Calculated properties

Crystal; Symmetry; System; Method; Remark; Result
gaseous Se(SiMe3)2; -; name: bis(trimethylsilyl)selenium; r2SCAN-D4//ωB97X-D3(BJ); "not checked against measurements; the ion is at best metastable"; "adiabatic electron affinity -0.51 eV; anion vertical detachment energy 1.59 eV"
polar orthorhombic (Pca21) Hf0.5Zr0.5O2 with Mg on 6.25% of the cation sites and compensating vacancies on 3.12% of the O sites; -; stress-free, one quasi-random Hf15Zr15Mg2O62 cell, single domain, axis 1 the long one and 3 along the polarization as counted from fluorite; PBEsol; not checked against measurements; "elastic constant C44 71 GPa; elastic constant C55 74 GPa; elastic constant C66 99 GPa"
gas-phase reaction NiCp2 + HF → NiCpF + CpH; -; -; r2SCAN-D4//PBE0-D3(BJ); not checked against measurements; reaction enthalpy at 298 K 66.4 kJ/mol
amorphous Al2O3 with 7.2 OH per nm²; -; "Mo(CO)6 adsorbed on a full inhibitor layer of acetylacetone (enol) (bound by Hacac + OH* → C5H7O2* + H2O; 3.6 per nm²), 1.11 nm² cell"; HSE06-D3(BJ)//r2SCAN+rVV10; "not checked against measurements; one patch of a glass that a learned potential made; the slab has a lower form"; molecular adsorption energy (negative if bound) -0.50 eV
MgO(111) pre-hydroxylated to 13.1 bridging OH/nm², with 13.1 OH/nm² subsequently displaced by Cl; -; 0.92 nm² surface cell; RPBE//r2SCAN+rVV10; a rebuilt layer, which a real surface needn't reach; shift of the vacuum level from the unmodified surface (against the potential deep in the slab) 3.68 eV
the Σ85 (760)[001] symmetric tilt grain boundary in fcc Ir; -; -; PBEsol; "the same calculation in r2SCAN missed its lab check; a lower structure may exist; may depend on the cell's size"; grain boundary energy 1.524 J/m²
gaseous ZrFCl3⁻; -; doublet, anion of: trichlorofluorozirconium; ωB97X-D3(BJ); -; "Zr-F distance 1.952 Å; Zr-Cl distance (center to ligand) 2.443 Å; smallest Cl-Zr-Cl angle 99 degrees; largest Cl-Zr-Cl angle 134 degrees; smallest Cl-Zr-F angle 98 degrees; largest Cl-Zr-F angle 135 degrees"
bilayer HfS2 stacked AbC AcB with one layer rotated in plane by 180°; -; registry given bottom first, anions in caps; LDA; not checked against measurements; "interlayer spacing between the facing atomic planes 2.891 Å; electrostatic potential step (vacuum above minus below) 70.4 mV; interlayer shear mode of rigid layers 13.2 cm-1; interlayer breathing mode of rigid layers 32.7 cm-1; mean electrostatic potential at the upper layer's atoms minus the lower's 56.3 mV"
interstitial Sr atom in amorphous hydrogenated silicon carbonitride, a-SiCN:H, containing 39 at.% H; -; charge state 0, averaged over cells; r2SCAN; the glass is a bond-switching model; "Bader charge of Sr (at the start of migration) 1.58 e; net spin moment (at the start of migration) 0 μB; distance from Sr to its nearest atom (at the start of migration) 2.45 Å; strain energy of the glass (at the start of migration) 4.66 eV"
CH3CH(CH2)CH3 adsorbed on Al/Sc-terminated Al3Sc(111); -; -; optB88-vdW//rev-vdW-DF2; the same calculation in rev-vdW-DF2 missed its lab check; formation energy (against CH4(g) and H2(g)) 2.01 eV
amorphous In-Ga oxide (In:Ga = 1:5); -; "O atom (bonded to 1 In and 2 Ga; 3.68 Å from the defect) at an O vacancy (charge 0; the missing O was bonded to 2 In and 2 Ga; nearest metals In at 2.0 Å, In at 2.0 Å, Ga at 2.1 Å, Ga at 2.5 Å and Ga at 3.1 Å)"; r2SCAN; "not checked against measurements; a learned potential made the glass; with the core hole its sign may differ"; "initial-state O 1s binding-energy shift (relative to its element's mean in the defect-free film) -0.04 eV; initial-state O 1s binding-energy shift (relative to the same atom without the defect) -0.05 eV"
4H-SiC; P63mc; Ga on C's site, 4H polytype, hexagonal (h) C site, charge +2, 3 unpaired electrons; PBEsol; "its small supercell probably lowers the symmetry; from a small supercell, whose images affect the defect strongly"; "distance from Ga to Si (the 4 nearest Si) 2.24 Å; stretching force constant between Ga and Si (the 4 nearest Si) 11.0 eV/Å²"
hydroxylated α-cristobalite SiO2(101) (single silanols, 4.9 OH/nm²); -; "C atom (in a molecule with no bond to the surface; bonded to 3 H and C; C-C 1.52 Å) of intact adsorbed Hf(NEtMe)4, coverage = 0.61/nm2"; PBEsol ΔSCF on r2SCAN+rVV10 geometries; "its lab check passed, but had no case like this; at best metastable, as a reacted form is lower"; core-level C 1s binding energy (from the vacuum level of the adsorbate-free surface, calibrated to one measured line) 290.40 eV
vitreous InGaZnO4; -; one H2 molecule, one cell's bottleneck, ring composition 2 Ga, 1 In, 1 Zn, 4 O, center 1.75 Å from the nearest unperturbed host atom, shortest guest–host distance 1.88 Å (H–O); PBE0-D3(BJ) on r2SCAN+rVV10 geometries; "not checked against measurements; a learned potential made the glass; for the intact gas, which may also react with the glass; a lower path may be missing"; "barrier to permeation (highest point of the easiest path through the glass, relative to the free gas) 1.75 eV; barrier to diffusion (highest point of the easiest path through the glass, relative to the lowest site) 1.59 eV"
the gas-phase reaction AlH2(acac) → AlH(acac) + H; -; acac: acetylacetonate; a collision-limit estimate on r2SCAN-D4//PBE0-D3(BJ) with Lindemann falloff; not checked against measurements; log10 of an upper bound on the rate constant in s⁻¹ (300 °C, in 100 Pa of N2) -13.9
Al(CH3CH(CH2)CH3)(dmap) adsorbed on Al/Ni-terminated NiAl(110); -; dmap: 1-dimethylamino-2-propoxide; optB88-vdW//rev-vdW-DF2; the same calculation in rev-vdW-DF2 missed its lab check; formation energy (against Al(s), CH4(g), H2O(g), NH3(g) and H2(g)) 3.22 eV
monoclinic HfO2; P2_1/c; hydrogen interstitial complexed with fluorine substituting for oxygen (H_i–F_O), charge +1, spin 1/2, on the O site with 3 Hf at a mean 2.08 Å, about C1 symmetry, nucleus: Hf with 7 O at 2.06 to 2.25 Å, 3.2 Å from the atom with the most spin; HSE06; this charge is never the stable one; "net spin on the atom (in its Voronoi cell) 0.156 electrons; net s spin on the atom (in its PAW sphere) 0.001 electrons; net p spin on the atom (in its PAW sphere) 0.002 electrons; net d spin on the atom (in its PAW sphere) 0.129 electrons"
H-terminated GaN(0001) apart from the reaction site; -; reaction GaCl(g) + NH2* → NH(GaHCl)* (insertion in a surface bond) at a surface Ga atom, 3/4 ML H, with an H-terminated Ga neighbour, 1.05 nm² supercell; rev-vdW-DF2//r2SCAN+rVV10; "not checked against measurements; the surface rearranged as it relaxed"; "activation barrier (from the adsorbed state) 2.87 eV; transition-state energy (relative to the separated reactants) 1.19 eV; reverse barrier 1.64 eV"
uncharged 180° domain wall in an NbOI2-type monolayer of NbOI2; -; started within a pair of chains, two walls per 4 cells; r2SCAN+rVV10; "not checked against measurements; the wall may be at a saddle, and functionals differ widely"; "wall energy (negative if stripes are preferred) 0.54 meV/Å; wall width (from the steepest gradient between rows) 3.2 Å; peak polar displacement between the walls as a share of the uniform layer's 1"
Cu; Fm-3m; Ag on Cu's site; r2SCAN; the same calculation in PBEsol missed its lab check; isotropic principal value of the elastic dipole (positive if it expands the crystal) 6.3 eV
gas-phase reaction MnCp(CO)2(CNMe) → MnCp(CO)2 + CNMe; -; CNMe: methyl isocyanide; a collision-limit estimate on r2SCAN-D4//PBE0-D3(BJ); "not checked against measurements; a ground state's spin is unsure"; "log10 of an upper bound on the high-pressure rate constant in s⁻¹ (200 °C) -6.0; log10 of an upper bound on the high-pressure rate constant in s⁻¹ (300 °C) -1.6; log10 of an upper bound on the high-pressure rate constant in s⁻¹ (400 °C) 1.5"
bare W(110); -; "reaction HfCp2Me2 → Hf(C5H5)2Me* + Me* (HfCp2Me2 = bis(cyclopentadienyl)dimethylhafnium) at a full inhibitor layer of aniline (bound by aniline → C6H6N* + ½ H2; 2.0 per nm²), less one molecule per cell,, 1.48 nm² cell, gas at 10 Pa"; transition-state theory on rev-vdW-DF2//r2SCAN+rVV10; "not checked against measurements; with estimated vibrations"; log10 of the forward rate per site in s⁻¹, ignoring the reverse reaction (250 °C) 4.1
Ru(0001)-p(2×2)-O (θ = 1/4, hcp sites); -; "C atom (bonded to H, 2 C and Hf; one of 5 alike) of intact adsorbed HfCp(NMe2)3, coverage = 0.99/nm2"; r2SCAN ΔSCF on r2SCAN+rVV10 geometries; its lab check passed, but had no case like this; core-level C 1s binding energy (from the Fermi level, calibrated to one measured line) 284.59 eV
CHNH on the Sc/Si-terminated ScSi(010) surface (c < a < b setting); -; -; RPBE//rev-vdW-DF2; the same calculation in rev-vdW-DF2 missed its lab check; formation energy (against CH4(g), NH3(g) and H2(g)) 1.81 eV